DFT results

Crystal	Case	Method	Remark	Result
bilayer of GaSe-type Ga2SeTe (Se-Ga-Ga-Te from the bottom) on SnSe2 in AbC BaaB stacking	bottom-up stacking notation, uppercase anions, strained into a commensurate 1×1 cell	r2SCAN+rVV10	not checked against measurements	VB edge position at Γ relative to E_vac on the upper side -5.159 eV; layer-projected weight of the valence band maximum (VBM) on layer 1 from the bottom 0.00 %; layer-projected weight of the valence band maximum (VBM) on layer 2 from the bottom 100 %; conduction band minimum at M relative to the top vacuum level -4.974 eV; CBM weight on layer 1 from the bottom 98 %; CBM weight on layer 2 from the bottom 2 %
6-layer stack of BN in Ab Bc Ca Bc Ca Ab stacking	bottom-up stacking notation, uppercase anions	r2SCAN+rVV10	not checked against measurements	valence-band maximum (VBM) at K vs. vacuum above the slab -5.730 eV; layer-projected weight of the valence band maximum (VBM) on layer 1 from the bottom 100 %; layer-projected weight of the valence band maximum (VBM) on layer 2 from the bottom 0.00 %; layer-projected weight of the valence band maximum (VBM) on layer 3 from the bottom 0.00 %; layer-projected weight of the valence band maximum (VBM) on layer 4 from the bottom 0.00 %; layer-projected weight of the valence band maximum (VBM) on layer 5 from the bottom 0.00 %
CuLaP2S6 (monolayer, CuInP2S6-type)	relaxed from a polar start, dipole down	PBEsol with spin-orbit coupling	not checked against measurements; another form is lower than the polar one	VB edge position at Γ relative to E_vac on the upper side -6.074 eV; K-point conduction-band minimum (CBM) measured from the upper-surface vacuum level -4.145 eV
bilayer of GaSe-type GaInSe2 (Se-Ga-In-Se from the bottom) on SnSe2 in AbC AbbA stacking	bottom-up stacking notation, uppercase anions, strained into a commensurate 1×1 cell	LDA	not checked against measurements	energy of the valence band top measured from the vacuum level above -6.020 eV; conduction band minimum relative to the top vacuum level -5.588 eV
a parallel bilayer of MoSi2N4 in AbBcBbA BcCaCcB stacking	at -4% biaxial strain, sites lettered from the bottom, anions in capitals	optB86b-vdW	not checked against measurements	energy of the valence band top measured from the vacuum level above -5.966 eV; conduction band minimum relative to the top vacuum level -3.349 eV
parallel heterobilayer of MgCl2 on GaS with AbbA CaB stacking	bottom-up stacking notation, uppercase anions, strained into a commensurate 1×1 cell	LDA	not checked against measurements	energy of the valence band top measured from the vacuum level above -6.255 eV; conduction band minimum relative to the top vacuum level -3.881 eV
parallel bilayer of ZnBr2 in the CdI2 structure on ZrS2, stacking AbC–BcA	bottom-up stacking notation, uppercase anions, strained into a commensurate 1×1 cell	rev-vdW-DF2	not checked against measurements	energy of the valence band top measured from the vacuum level above -6.591 eV; conduction band minimum relative to the top vacuum level -5.393 eV
AbbA-BccB-CbbC-AccA-stacked 4-layer GaS	bottom-up stacking notation, uppercase anions	r2SCAN+rVV10	not checked against measurements	valence band edge Ev relative to the upper vacuum level (at fractional position 0.07 along the line from Γ to K) -5.965 eV; layer-projected weight of the valence band maximum (VBM) on layer 1 from the bottom 13 %; layer-projected weight of the valence band maximum (VBM) on layer 2 from the bottom 37 %; layer-projected weight of the valence band maximum (VBM) on layer 3 from the bottom 37 %; layer-projected weight of the valence band maximum (VBM) on layer 4 from the bottom 13 %; conduction band minimum at M relative to the top vacuum level -3.894 eV
6-layer WSe2 stacked AbA BcB CaC BcB CaC AbA from bottom to top	bottom-up stacking notation, uppercase anions	LDA	not checked against measurements	energy of the valence band top measured from the vacuum level above -5.147 eV; conduction band minimum relative to the top vacuum level -4.201 eV
ML GaSe/ML Al2Se3 vdW heterostructure (Al2Se3 in the polar α-In2Se3 phase)	1×1 stacked on 1×1, lattice mismatch accommodated by straining the polar layer, polarized away from GaSe with its sixfold-coordinated side in contact	optB86b-vdW	not checked against measurements	energy of the valence band top measured from the vacuum level above -5.863 eV; conduction band minimum relative to the top vacuum level -4.937 eV
parallel bilayer of boron phosphide in Ab Bc stacking	bottom-up stacking notation, uppercase anions	rev-vdW-DF2	not checked against measurements	energy of the valence band top measured from the vacuum level above -5.209 eV; conduction band minimum relative to the top vacuum level -4.429 eV
SnS-type monolayer of Si2STe (Si and S above, Si and Te below)	structural relaxation initialized in a polar state	HSE06 on r2SCAN+rVV10 geometries	not checked against measurements; another form is lower than the polar one	VBM vs. top-side vacuum level at fractional position 0.78 along Γ–X, counted from Γ -4.777 eV; conduction band minimum relative to the vacuum above (at 0.11 of the way from Y to S) -3.510 eV
a bilayer of HfSSe (Se-Hf-S from the bottom) on HfS2 in AbC BcA stacking	sites lettered from the bottom, anions in capitals, strained to a common lattice	HSE06 on r2SCAN+rVV10 geometries	not checked against measurements	VB edge position at Γ relative to E_vac on the upper side -6.256 eV; layer-projected weight of the valence band maximum (VBM) on layer 1 from the bottom 0.00 %; layer-projected weight of the valence band maximum (VBM) on layer 2 from the bottom 100 %; conduction band minimum at M relative to the top vacuum level -4.936 eV; CBM weight on layer 1 from the bottom 55 %; CBM weight on layer 2 from the bottom 45 %
monolayer ZrSSe on monolayer HfSe2, Se-Zr-S from the bottom, in AbC AbC stacking	bottom-up stacking notation, uppercase anions, strained into a commensurate 1×1 cell	LDA	not checked against measurements; rough, as the gap is nearly or fully closed	energy of the valence band top measured from the vacuum level above -5.558 eV; conduction band minimum relative to the top vacuum level -5.417 eV
bilayer of GaSe-type GaInSe2 (Se-Ga-In-Se from the bottom) on GaSe-type GaInSe2 (Se-In-Ga-Se from the bottom) in AbbA CbbC stacking	bottom-up stacking notation, uppercase anions	optB86b-vdW	not checked against measurements	energy of the valence band top measured from the vacuum level above -5.827 eV; conduction band minimum relative to the top vacuum level -4.846 eV
bilayer of PtSSe (S-Pt-Se from the bottom) on PtSSe (Se-Pt-S from the bottom) in AcB CaB stacking	bottom-up stacking notation, uppercase anions	HSE06 on r2SCAN+rVV10 geometries	not checked against measurements	valence band edge Ev relative to the upper vacuum level (at fractional position 0.23 along the line from Γ to K) -5.558 eV; layer-projected weight of the valence band maximum (VBM) on layer 1 from the bottom 47 %; layer-projected weight of the valence band maximum (VBM) on layer 2 from the bottom 53 %; vacuum-aligned CBM (top-side vacuum, 0.50 of the way from Γ to M) -4.135 eV; CBM weight on layer 1 from the bottom 57 %; CBM weight on layer 2 from the bottom 43 %